First-principles data

crystal  space group  case  theory  result
ScRuSi  P-62m  -  DFT-r2SCAN  volume per atom 15.4 Å³ per atom
orthorhombic Ti2ZrNbAs2  #63  -  DFT-r2SCAN  density of states within about 0.4 eV of the Fermi energy 0.636 states/eV per atom; Hill shear modulus 72.75 GPa; polycrystalline Young's modulus (Hill) 189.0 GPa; polycrystalline Poisson's ratio ν (Hill average) 0.299; longitudinal acoustic velocity (polycrystalline average) 6.016 km/s; polycrystalline transverse sound velocity 3.222 km/s
monoclinic MoRb2O2S2  #15  vanadium-for-Mo substitution, 1 in 4  DFT-HSE06  lattice parameter along the a axis 11.91 Å; unit-cell parameter b 7.352 Å; c-axis lattice parameter 10.24 Å; mean dopant-site bond length (CN = 2) 1.638 Å; lattice volume change on a per-atom basis -0.099 %
Sr2HgP2  Cmc21  -  DFT-HSE06  formation energy per atom -0.94 eV/atom